## a-InGaZnO4 (cooling rate 270 K/ps), Zn atom (bonded to 5 O at 1.94 to 2.46 Å), no defects, quench #2
LAK on r2SCAN geometries results
remark: such values missed their lab check; a learned potential made the glass
quadrupole coupling C_Q of ⁶⁷Zn: -22.2 MHz